rev-vdW-DF2 predicts that atomic P adsorbed on Al/Cu-terminated θ-CuAl2(101) (remark: this method missed its lab check) has a formation energy with PH3(g) and H2(g) as reference states of -0.80 eV.

HSE06 on r²SCAN geometries gives an O atom (bonded to 3 Ga; to 3 Ga and 1 Zn without the defect; 2.32 Å from the defect) at an O vacancy holding one H (charge +1; as H on metal; the missing O was bonded to 1 Ga and 3 Zn; nearest metals Zn at 1.6 Å, Ga at 2.3 Å, Zn at 2.5 Å, Ga at 3.0 Å and Zn at 3.2 Å) in In-Ga-Zn oxide (amorphous, 1:3:6 metal atomic ratio) (remark: such values missed their lab check; a learned potential made the glass) a ¹⁷O quadrupolar coupling constant C_Q of 6.22 MHz.

r²SCAN gives an O atom (bonded to 3 Ga; 3.78 Å from the defect) at an O vacancy holding two H (charge +2; as one H on metal and a hydroxyl; the missing O was bonded to 3 Ga; nearest metals Ga at 1.9 Å, Ga at 2.2 Å, Ga at 2.3 Å, In at 3.5 Å and Ga at 3.7 Å) in amorphous In-Ga oxide (In:Ga = 1:5) (remark: such values missed their lab check; a learned potential made the glass) a ¹⁷O quadrupolar coupling constant C_Q of 6.06 MHz and an EFG asymmetry parameter η of 0.24.

ωB97M-V/SMD//B3LYP-D4 gives the first transition state in the aqueous cleavage of the Si-F bond of Si(OH)3-F by OH⁻ (no further explicit waters, etchant at 1 mol/L, associative path; at this point: Si-O forms and H transfer) a WBI of the Si–F bond to the leaving group of 0.60, an IAO atomic charge at the Si centre of 1.98 e, an IAO-derived partial atomic charge on the F being displaced of -0.60 e and a Si-O Wiberg bond order (forming bond) of 0.11.

CCSD(T)//ωB97X-D3(BJ) gives the vapor-phase ligand metathesis of ZrH2Cl2 with SiH4 giving ZrH3Cl and SiH3Cl (remark: not checked against measurements) an enthalpy change from reactants to products at 298 K of 138.7 kJ mol⁻¹.

r²SCAN ΔSCF gives a Ga atom (neighbours O at 1.79, 1.83, 1.86 and 1.94 Å; nearest metal Ga at 2.89 Å; 1.94 Å from the defect) at an O vacancy (charge +2; the missing O was bonded to 3 Ga; nearest metals Ga at 1.9 Å, Ga at 2.1 Å, Ga at 2.4 Å, Ga at 3.5 Å and Ga at 3.5 Å) in Ga2O3 with an amorphous structure (remark: not checked against measurements; a learned potential made the glass; without the cell's charged background, about 0.2 eV higher per unit of positive charge) an E_B(Ga 2p) − ⟨E_B(Ga 2p, defect-free film)⟩ of -0.01 eV.

DD-PBE0 predicts that interstitial H in amorphous In-Hf-Zn oxide (In:Hf:Zn = 3:1:2) (mean over sites) (remark: a learned potential made the glass; not checked against measurements; in r2SCAN it would probably ionise first at some sites) has an easiest single-hop barrier for hydrogen migration among the metal cations, charge state -1 of 0.96 eV and a lowest activation energy for one-step transfer of H from metal to oxygen forming OH, charge -1 of 1.09 eV.

HSE06 ΔSCF on r²SCAN+rVV10 geometries predicts that an N atom (bonded to 2 C and Al; accepting an H bond from O; one of 3 alike) of intact adsorbed Al(NMe2)3 on (0001)-oriented α-Al2O3 with its surface hydroxylated to 15.3 bridging OH per nm² (0.73 nm⁻² coverage) (remark: not checked against measurements) has a N 1s core-level shift vs. N bonded to 2 C and Al in gaseous tris(dimethylamido)aluminum of -1.74 eV.